Calculated properties

formula	symmetry	theory	result
Cr2AuSe4	Fd-3m	HSE06	calculated band gap 0.00 eV
Cd3Zn3SSe5	P3m1	PBEsol	elastic Debye temperature 219.0 K
SrPdF6	R-3	r2SCAN	formation energy -2.55 eV/atom
monoclinic ordered In₀.₄Ga₀.₆As	Cm	PET-OMat-S (machine-learned potential)	formation energy -0.28 eV/atom